Computed values

We ran harmonic transition-state theory on optB88-vdW//rev-vdW-DF2 on the reaction Ru(CH2CHCHCH2)(PhEt)* → Ru(PhEt)* + CH2CHCHCH2* on Ru(0001) (PhEt: ethylbenzene) (remark: the same calculation in rev-vdW-DF2 missed its lab check on barriers; DFT didn't follow the whole path) and found that its log10 of the forward rate constant in s⁻¹ (200 °C) is 7.0, its log10 of the forward rate constant in s⁻¹ (300 °C) is 7.9, its log10 of the forward rate constant in s⁻¹ (400 °C) is 8.6, its log10 of the backward rate constant in s⁻¹ (300 °C, per site at unit coverages) is -0.3 and its log10 of the reaction probability per collision from the gas (300 °C) is 0.0.

We ran HSE06 ΔSCF on r2SCAN geometries on an O atom (neighbours Zn at 1.97 Å (which has 4 O), Zn at 1.98 Å (4 O), In at 2.09 Å (5 O), Zn at 2.27 Å (4 O); 2.37 Å from the defect) at an O vacancy (charge 0; the missing O was bonded to 1 In and 3 Zn; nearest metals Zn at 1.7 Å, Zn at 1.9 Å, In at 2.0 Å, Zn at 2.5 Å and Ga at 3.5 Å) in InGaZnO4 with an amorphous structure (remark: not checked against measurements; a learned potential made the glass; it may ionize in a larger cell) and found that its core-level O 1s binding-energy shift (relative to its element's mean in the defect-free film) is -0.44 eV.

When the reaction HF(g) → HF(surface, split or whole) on rearranged form of amorphous HfO2 with F, after adsorbing 3.3 HF per nm² (1.20 nm² cell) is calculated with rev-vdW-DF2//r2SCAN+rVV10 (remark: not checked against measurements; a rebuilt layer, which a real surface needn't reach; one patch of a glass that a learned potential made), the mean reaction energy (from zero up to this coverage) is -1.24 eV and the mean reaction energy (from 1.7 per nm² up to this coverage) is -1.27 eV.

When gaseous BCl2OC(CH3)(CHC(CH3)(O)) is calculated with ωB97X-D3(BJ), the dipole moment is 7.62 D.

When MoO2I2* → MoO2I* + I* on Mo(110) is calculated with harmonic transition-state theory on RPBE//rev-vdW-DF2 (remark: a bond is so stretched that an adsorbate may be little more than its pieces; it probably has a faster way to split), the log10 of the backward rate constant in s⁻¹ (300 °C, per site at unit coverages) is 6.3.

We ran r2SCAN+rVV10 on polar Pca2₁ Hf0.5Zr0.5O2 with cation-site fractions of 3.12% La and 3.12% Ta (fully relaxed, one Hf15Zr15LaTaO64 special quasirandom structure (SQS), single-domain, x_1 along the long axis and x_3 along P, with P referenced to fluorite) (remark: not checked against measurements) and found that its elastic constant C11 is 369 GPa, its elastic constant C22 is 395 GPa, its elastic constant C33 is 375 GPa, its elastic constant C23 is 130 GPa, its elastic constant C13 is 109 GPa and its elastic constant C12 is 146 GPa.

We ran r2SCAN ΔSCF on HSE06 geometries on an O atom (bonded to 1 H at 0.98 Å, 1 Ga at 1.93 Å and 1 In at 2.24 Å; bonded to the added H; 6.1 Å into the amorphous In3GaZn2O8 from the interface) at Sn on In's site with added H (charge +2; 4.4 Å into the amorphous In3GaZn2O8 from the interface) in a stack of amorphous In3GaZn2O8 with an amorphous HfO2 overlayer (remark: atoms' shifts narrowly missed their lab check; one small model of the interface) and found that its core-level O 1s binding-energy shift (relative to the mean line inside the amorphous In3GaZn2O8 without the defect) is 2.44 eV.

We ran optB88-vdW//r2SCAN+rVV10 on the reaction O-[C3H9Si]* + MoO2Cl2 → O-MoOCl2(O[C3H9Si])* at a full inhibitor layer of (dimethylamino)trimethylsilane (bound by SiMe3(NMe2) + H* → SiC3H9* + C2H7N; 3.4 per nm²) on amorphous TiO2 with 4.1 OH per nm² (1.46 nm² cell) (remark: not checked against measurements; one patch of a glass that a learned potential made) and found that its transition-state energy (relative to the separated reactants) is 0.68 eV, its activation barrier (from the adsorbed state) is 1.29 eV and its reaction energy (from the separated reactants to the adsorbed products) is -0.61 eV.

We ran ωB97M-V//ωB97X-D3(BJ) on gas-phase ligand exchange between WF6 and SiH2Cl2 to form WHF5 and SiHCl2F and found that its Eckart tunneling factor at the highest transition state (100 °C) is 1, its Eckart tunneling factor at the highest transition state (200 °C) is 1, its Eckart tunneling factor at the highest transition state (300 °C) is 1 and its Eckart tunneling factor at the highest transition state (400 °C) is 1.

We ran a collision-limit estimate on CCSD(T)//PBE0-D3(BJ) on the gas-phase reaction PtMe2(PMe3)2 → PtMe2(PMe3) + PMe3 (remark: not checked against measurements) and found that its log10 of an upper bound on the high-pressure rate constant in s⁻¹ (200 °C) is -0.4, its log10 of an upper bound on the high-pressure rate constant in s⁻¹ (300 °C) is 3.1 and its log10 of an upper bound on the high-pressure rate constant in s⁻¹ (400 °C) is 5.6.

When solid In(C14H26N3)(Me)2 (C14H26N3 has SMILES CC(C)(C)NCc1ccc(CNC(C)(C)C)[n-]1) (molecular crystal, sp. gr. P-1, Z(primitive) = 2, assumed isotypic with the Al analogue) is calculated with r2SCAN-D4//rev-vdW-DF2 (remark: the same calculation in rev-vdW-DF2 missed its lab check on differences between like compounds; the real compound may be bridged, and far less volatile), the static sublimation energy (no vibrations) is 133.6 kJ/mol, the sublimation enthalpy at 298 K (estimated as the static energy minus 2RT) is 128.7 kJ/mol and the D4 dispersion part of the static sublimation energy is 77.6 kJ/mol.

When the vacancy-Ge pair (V_O–Ge_Si) in α-quartz SiO2 (charge -1, spin 1/2, about C1 symmetry, nucleus: O with 1 Si at 1.57 Å and 1 Ge at 1.87 Å, 1.87 Å from the atom with the most spin) is calculated with DD-PBE0 on HSE06 geometries (remark: a lower, rearranged state exists), the isotropic ¹⁷O hyperfine coupling a is -153 MHz, the axial ¹⁷O hyperfine coupling b (A∥ = a + 2b) is -13.4 MHz, the quadrupole coupling eQVzz/h of ¹⁷O is -5.14 MHz and the net spin on the atom (in its Voronoi cell) is 0.097 electrons.

We ran r²SCAN on the C-C pair (C_O–C_O) in m-ZrO2 (charge 0, at a 4-fold site of O and a 3-fold site of O, C1 symmetry, atom: one of the defect's two C, with 1 C, 4 Zr and 1 O as neighbours) and found that its single-atom (Einstein) wavenumber (stiffest axis, with all other atoms held) is 983 cm-1, its single-atom (Einstein) wavenumber (middle axis, with all other atoms held) is 731 cm-1 and its single-atom (Einstein) wavenumber (softest axis, with all other atoms held) is 466 cm-1.

We ran rev-vdW-DF2 on W(100) with one W atom 3.1 Å below the surface replaced by C (optimized geometry has C off its nominal site) (remark: this method missed its lab check on pure metals) and found that its substitution energy (C taken from gaseous CH4 minus 2 H2, W returned to solid W) is 4.03 eV and its segregation energy (from the like site 4.6 Å deep, negative if this site is favored) is -0.01 eV.

We ran RPBE on rescaled rev-vdW-DF2 geometries on inward diffusion of Si at the Al-terminated Al3Ta(110) surface (1.4 Si atoms/nm², from its most stable site on the surface to that 2.15 to 5 Å deep) (remark: not checked against measurements; metastable, as a structure with a displaced host atom lies lower; a lower minimum on the outer side makes the barrier from there higher; the saddle leads to a state with a displaced host atom) and found that its overall barrier (without zero-point energy) is 3.01 eV.

When interstitial hydrogen close to the interface of m-HfO2(001) with amorphous SiO2 (host a-SiO2, depth from interface 1: 0.5 Å, bonded neighbors: 1 O at q = +1, 2 Hf at q = -1) is calculated with TASK (remark: one site in one model; a metastable level in HSE06; the H stays a proton, with its electrons on the stack's own atoms; the same calculation in HSE06 missed its lab check), the transition level above valence band of monoclinic HfO2 (+1/0) is 5.10 eV.

We ran r2SCAN on HSE06 geometries on a vacancy of Al in wurtzite AlN in P63mc (charge 0, spin 3/2, about C3v symmetry, nucleus: Al with 4 N at 1.87 to 1.89 Å, 1.88 Å from the atom with the most spin, mean of 3 alike) (remark: the isotropic part lacks core polarization) and found that its isotropic ²⁷Al hyperfine coupling a is -7.45 MHz and its axial ²⁷Al hyperfine coupling b (A∥ = a + 2b) is 0.39 MHz.

We ran rev-vdW-DF2 on CH3C(C)CH3* → CH3C(C)CH2* + H* on Ni(111) (remark: not checked against measurements) and found that its reaction energy (each species adsorbed separately) is 0.10 eV.

When adsorbed SiF2I2 on Ni/Si-terminated NiSi(111) is calculated with detailed balance with unit sticking on r2SCAN+rVV10//rev-vdW-DF2 (remark: the same calculation in rev-vdW-DF2 missed its lab check on binding energies), the log10 of the desorption rate constant in s⁻¹ (200 °C) is 11.0, the log10 of the desorption rate constant in s⁻¹ (300 °C) is 12.0 and the log10 of the desorption rate constant in s⁻¹ (400 °C) is 12.6.

We ran PBE0-D3(BJ)/SMD//B3LYP-D4 with no outer waters and a literature proton hydration energy on the aqueous equilibrium [NiF(H2O)5]⁺ ⇌ [NiF(OH)(H2O)4] + H⁺ (remark: the same calculation in ωB97M-V/SMD missed its lab check; the method's mean absolute error on like measurements is 4.1 log units) and found that its pKa at 25 °C is 13.7.

We ran RPBE//rev-vdW-DF2 on atomic Br adsorbed on Si-terminated C54-TiSi2(111) (remark: the same calculation in rev-vdW-DF2 missed its lab check) and found that its adsorption energy (negative if bound) is -2.41 eV and its formation energy (against HBr(g) and H2(g)) is -0.82 eV.

We ran a mean-field microkinetic model on RPBE//rev-vdW-DF2 (worse than guessing on published processes) on thermal ALD of TiSi on Si-terminated TiSi(210) (axes b < c < a) from TiI4, then Si2H6 (doses: 10 Pa for 2 s then 100 Pa for 10 s, with 5 s purges) (remark: this model missed its lab check; some by-products' volatility is assumed; no growth of TiSi; that may be false, as this functional puts deposition too far uphill; the amount may depend on the film's assumed reach) and found that its net Si growth per cycle (400 °C) is 0.00 atoms/nm² and its net Ti growth per cycle (400 °C) is 0.00 atoms/nm².

When NH2* + O* → NH* + OH* on the Mo/N-terminated β-Mo2N(001) surface is calculated with RPBE//rev-vdW-DF2 (remark: not checked against measurements), the reaction energy (each species adsorbed separately) is 0.13 eV.

We ran RPBE ΔSCF on r2SCAN+rVV10 geometries on an N atom (bonded to 2 Ni and 3 Al of the surface) of reacted NF3 (split into N (on Al and Ni) and 3 × F (on Al)) on NiAl(110) (clean surface) (adsorbed at a surface density of 1.08 × 10¹⁴ per cm²) (remark: its lab check passed, but had no case like this; other products may be lower) and found that its core-level N 1s binding energy (from the Fermi level, calibrated to one measured line) is 396.60 eV.

When the gas-phase reaction Mo(CO)6 → Mo(CO)5 + CO is calculated with r2SCAN-D4//PBE0-D3(BJ) (remark: the same calculation in ωB97M-V missed its lab check), the reaction enthalpy at 298 K is 170.4 kJ/mol.

We ran rev-vdW-DF2 on Hf(HBr)(NH) adsorbed on Hf/N-terminated HfN(100) (remark: the program warned about an electronic state; a pose with a barely broken bond is lower; some starts fell apart, so it may be short-lived) and found that its N-H bond length within the adsorbate is 1.02 Å.

When an In-site vacancy in zincblende InP in F-43m, #216 (M_tot = 2 μ_B at q = -1, M_tot = 1 μ_B at q = -2) is calculated with HSE06 (remark: the same atoms are lower as another defect; the spin is unsure; the carrier changes its orbital on the way; from an extrapolated curve; such barriers missed their lab check, and real ones can be far lower), the classical capture barrier from the configuration-coordinate curves (electron capture at charge -1) is 0.04 eV, the Marcus capture barrier (electron capture at charge -1) is 0.09 eV and the Marcus capture barrier (hole capture at charge -2) is 0.09 eV.

We ran r2SCAN+rVV10 on C2H6 adsorbed on β-Si3N4(0001) with 6.0 F and 6.0 NH per nm² (coverage 0.67 per nm², intact) and found that its deformation energy of the surface is 0.00 eV, its deformation energy of the adsorbate is 0.00 eV, its interaction energy of the deformed adsorbate and surface is -0.28 eV and its nonlocal dispersion term of the adsorption energy is -0.18 eV.

We ran DD-r2SCAN on Zn on Sn's site in rutile SnO2 in P42/mnm (in its lowest form at each charge) (remark: not checked against measurements) and found that its relaxation volume (charge -1, Fermi level at the valence band top) is 2.7 Å³ and its relaxation volume (charge -1, Fermi level at the conduction band bottom) is -5.9 Å³.

When the gas-phase reaction Zr(NHtBu)(OMe)3 → Zr(NH2)(OMe)3 + Me2C=CH2 is calculated with r2SCAN-D4//PBE0-D3(BJ) (remark: not checked against measurements), the reaction enthalpy at 298 K is 69.8 kJ/mol.

We ran r2SCAN+rVV10 on tetragonal (P42/nmc) Hf0.5Zr0.5O2 with Mg on 3.12% of the cation sites and compensating vacancies on 1.56% of the O sites (stress-free, one quasi-random Zr16Hf15MgO63 cell) (remark: this method missed its lab check) and found that its energy relative to the polar Pca21 phase is 37.6 meV per formula unit.

When AlMe2Cl adsorbed on GaAs(100)-(2×2), ending in As dimers with one H each (adsorbed without dissociation, 0.78/nm²) is calculated with r2SCAN+rVV10, the deformation energy of the surface is 0.13 eV, the deformation energy of the adsorbate is 0.32 eV, the interaction energy of the deformed adsorbate and surface is -1.58 eV and the nonlocal dispersion term of the adsorption energy is -0.34 eV.